Formula, Space group, System, Theory, Remark, Formation enthalpy [eV]
Ge3SSeTe, "P1, #1", "neutral point defect V_Te (site 2 of 2), 36-atom cell, μ_i = μ_i(pure element)", r²SCAN, -, 1.28
Hg2SeTe, "R3m, #160", "neutral point defect Se_Hg (next to 4 Te), 32-atom cell, μ_i = μ_i(pure element)", PBEsol, -, 1.39
CaMg8Al4, C2/m, "neutral Al-on-Mg antisite (14-fold site), 26-atom cell, from the pure elements", TM, doubtful: it includes the strain energy of another functional's geometry, 0.25
KRb4F5, "Immm, #71", "neutral point defect K_i, 30-atom cell, μ_i = μ_i(pure element)", r²SCAN, -, 3.12
Sb2SeTe2, "Pnma, #62", "neutral point defect Se_i, 40-atom cell, μ_i = μ_i(pure element)", HSE06, doubtful: it includes the strain energy of another functional's geometry, 0.74
La3Si2N3O4, "I-4m2, #119", "neutral point defect N_i, 60-atom cell, μ_i = μ_i(pure element)", SevenNet-l3i5 (machine-learned potential), -, 1.03
SnRh5, "Cmmm, #65", "neutral point defect V_Sn, 36-atom cell, Rh-rich growth conditions", MACE-MPA-0 (machine-learned potential), -, 2.08
V3W5, P4/mmm, "neutral V vacancy (site 1 of 2), 32-atom cell, V-rich", PET-OMat-S (machine-learned potential), -, 4.00
Sc7NiI12, R-3, "neutral I vacancy (site 1 of 2), 40-atom cell, from the pure elements", SevenNet-l3i5 (machine-learned potential), -, 2.38
Ta2Sr3O7, "I4/mmm, #139", "neutral point defect B_i, 24-atom cell, μ_i = μ_i(pure element)", MACE-MPA-0 (machine-learned potential), -, 1.26
MgSc2Br6, C2/m, "neutral Sc vacancy, 27-atom cell, from the pure elements", r2SCAN+D3(BJ), -, 0.34
SnInAuZr, "Pmmm, #47", "neutral point defect V_In, 32-atom cell, μ_i = μ_i(pure element)", r2SCAN+SOC, doubtful: it includes the strain energy of another functional's geometry, 0.30
Sr3Nb4O12, Im-3, "neutral Sr vacancy, 38-atom cell, from the pure elements", MACE-MPA-0 (machine-learned potential), -, 3.01
SnPdLu, "P31m, #157", "neutral point defect V_Sn, 27-atom cell, μ_i = μ_i(pure element)", HSE06, doubtful: it includes the strain energy of another functional's geometry, 2.28
Zn4HgS2Te3, "R3m, #160", "neutral point defect V_S (site 2 of 2), 40-atom cell, μ_i = μ_i(pure element)", r²SCAN, -, 3.88
Al2AgCo2, "R3m, #160", "neutral point defect V_Co (next to 6 Al and 6 Co), 35-atom cell, μ_i = μ_i(pure element)", r2SCAN+rVV10, doubtful: it includes the strain energy of another functional's geometry, 1.30
TiPt2Al, P4/mmm, "neutral Al vacancy, 32-atom cell, from the pure elements", HSE06, doubtful: it includes the strain energy of another functional's geometry, 1.25
CdMgRb2F6, "Fm-3m, #225", "neutral point defect V_F, 30-atom cell, μ_i = μ_i(pure element)", PBEsol, doubtful, 5.33
SnPtTe, "Pca21, #29", "neutral point defect Pt_Te, 24-atom cell, μ_i = μ_i(pure element)", MACE-MPA-0 (machine-learned potential), -, 1.72
Zn2AuMg5, "Fmmm, #69", "neutral point defect Au_i, 32-atom cell, μ_i = μ_i(pure element)", r²SCAN, -, 0.07
MgCr2Te4, Fd-3m, "neutral Cr vacancy, 28-atom cell, from the pure elements", r2SCAN+rVV10, doubtful: it includes the strain energy of another functional's geometry, 3.12
Y2Sc2CSb2, I4/mmm, "neutral Sb-on-Y antisite, 35-atom cell, from the pure elements", HSE06, doubtful: it includes the strain energy of another functional's geometry, 3.32
Cd2Hg5Te7, I-4m2, "neutral Hg vacancy (site 3 of 3), 28-atom cell, from the pure elements", PBEsol, -, 1.68
Ru3Cr, "Imm2, #44", "neutral point defect Ru_Cr, 36-atom cell, Cr-rich growth conditions", PBEsol, -, -0.12